* NbN (Fm-3m), in tension along [111], other stresses relaxed: DFT (r2SCAN) (remark: in r2SCAN the structure is unstable, or nearly so, even before it's strained) true stress at 1% elongation 1.80 GPa, true stress at 2.5% elongation 4.73 GPa, true stress at 5% elongation 10.1 GPa, true stress at 7.5% elongation 14.6 GPa, true stress at 10% elongation 18.2 GPa, true stress at 12.5% elongation 20.2 GPa
* Rh (Fm-3m), under a constant hydrostatic pressure of 8 GPa, in tension along [100], other stresses relaxed, stress and strain counted from the hydrostatic state: DFT-PBEsol (remark: past the first instability in r2SCAN) true stress at 12.5% elongation 35.5 GPa, true stress at 15% elongation 38.2 GPa, true stress at 17.5% elongation 40.2 GPa, true stress at 20% elongation 41.8 GPa, true stress at 22.5% elongation 43.3 GPa, true stress at 25% elongation 44.6 GPa
* Al2O3 (R-3c, no. 167), corundum phase, under uniaxial tensile stress in the [0001] direction: RPBE (remark: past the first instability in r2SCAN) true stress at 15% elongation 50.6 GPa, true stress at 17.5% elongation 53.2 GPa, true stress at 18.8% elongation 53.0 GPa, true stress at 20% elongation 49.9 GPa
* Si (Fd-3m, no. 227), one-dimensional strain normal to (111), laterally clamped: RPBE true stress at 18% elongation 18.0 GPa, true stress at 21% elongation 17.4 GPa
* Ir (Fm-3m, no. 225), stretched along [100] with all other stress components relaxed to a constant 2 GPa hydrostatic tension, stress and strain in excess of their hydrostatic values: DFT (r2SCAN) true stress at 1% elongation 4.79 GPa, true stress at 2.5% elongation 11.8 GPa, true stress at 5% elongation 22.4 GPa, true stress at 7.5% elongation 31.2 GPa, true stress at 10% elongation 38.5 GPa
* Al (Fm-3m, no. 225), constant hydrostatic P = 4 GPa, tension ∥ [111], other σij relaxed, σ and ε referenced to the state under P alone: DFT-PBEsol true stress at 15% elongation 12.2 GPa
* SiO2 (P3_121, no. 152), α-quartz structure, uniaxial tension along [10-10], all other stress components relaxed: DFT (r2SCAN) true stress at 42.5% elongation 68.2 GPa, true stress at 43.8% elongation 68.3 GPa
* InP (F-43m), in tension along [110], other stresses relaxed: DFT-PBEsol true stress at 15% elongation 9.22 GPa, true stress at 17.5% elongation 9.95 GPa, true stress at 20% elongation 10.3 GPa, true stress at 21.2% elongation 10.2 GPa, true stress at 22.5% elongation 9.76 GPa
* SiC (P6_3mc, no. 186), 4H phase, stretched in the [10-10] direction, transverse and shear stresses relaxed: RPBE true stress at 15% elongation 46.8 GPa, true stress at 17.5% elongation 47.6 GPa, true stress at 18.8% elongation 46.6 GPa, true stress at 20% elongation 44.5 GPa
* Ge (Fd-3m), ordered alloy with Si on 1 of 2 Ge sites, neutral GeSi cell of symmetry F-43m, in tension along [111], other stresses relaxed: DFT (r2SCAN) true stress at 15% elongation 17.5 GPa, true stress at 17.5% elongation 17.9 GPa, true stress at 20% elongation 17.7 GPa, true stress at 22.5% elongation 16.7 GPa
* C (P6_3/mmc, no. 194), graphitic lattice, stretched along [10-10], otherwise stress-free: optB88-vdW true stress at 1% elongation 9.91 GPa, true stress at 2.5% elongation 23.9 GPa, true stress at 5% elongation 44.8 GPa, true stress at 7.5% elongation 62.5 GPa, true stress at 10% elongation 77.1 GPa, true stress at 12.5% elongation 88.7 GPa
* CdTe (F-43m), in tension along [100], other stresses relaxed: DFT (r2SCAN) true stress at 1% elongation 0.24 GPa, true stress at 2.5% elongation 0.63 GPa, true stress at 5% elongation 1.35 GPa, true stress at 7.5% elongation 2.14 GPa, true stress at 10% elongation 3.00 GPa, true stress at 12.5% elongation 3.92 GPa
* MoSi2 (I4/mmm, no. 139), C11b-type structure, uniaxially strained normal to (100), without Poisson contraction: DFT-PBEsol true stress at 1.2% elongation 4.85 GPa, true stress at 3% elongation 11.5 GPa, true stress at 6% elongation 21.1 GPa, true stress at 9% elongation 28.8 GPa, true stress at 12% elongation 35.0 GPa, true stress at 15% elongation 39.8 GPa
* TaN (P-6m2, no. 187), WC prototype, uniaxial deformation normal to the (0001) plane, zero transverse strain: DFT (r2SCAN) true stress at 1.2% elongation 9.97 GPa, true stress at 3% elongation 23.7 GPa, true stress at 6% elongation 43.5 GPa, true stress at 9% elongation 60.2 GPa, true stress at 12% elongation 74.2 GPa
* Ru (P63/mmc), under a constant hydrostatic tension of 2 GPa, in tension along [2-1-10], other stresses relaxed, stress and strain counted from the hydrostatic state: DFT-PBEsol true stress at 13.8% elongation 30.9 GPa, true stress at 15% elongation 29.3 GPa
* NiAl (Pm-3m, no. 221), one-dimensional strain normal to (111), laterally clamped: DFT-PBEsol (remark: past the first instability in r2SCAN) true stress at 15% elongation 25.7 GPa, true stress at 18% elongation 26.8 GPa, true stress at 21% elongation 27.4 GPa, true stress at 24% elongation 27.7 GPa, true stress at 27% elongation 27.7 GPa, true stress at 30% elongation 27.6 GPa